Calculated properties

Li2SOH2 [Pmn21]; HSE06+BSE; index of refraction n at a wavelength of 589 nm accounting for electron-hole attraction 1.917
MgAl10O16 [R3m]; G0W0+BSE; index of refraction n at a wavelength of 589 nm accounting for electron-hole attraction 1.714; vs experiment: MgAl10O16 (spinel, Fd-3m): refractive index 1.729 (at 589 nm, synthetic, MgO.5Al2O3)
Ge2H4O2SSe [Pc], at p = 4 GPa; HSE06+BSE; index of refraction n at a wavelength of 589 nm accounting for electron-hole attraction 2.422
Mg2ZnSe2Te [I-4m2]; G0W0+BSE; index of refraction n at a wavelength of 589 nm accounting for electron-hole attraction 2.476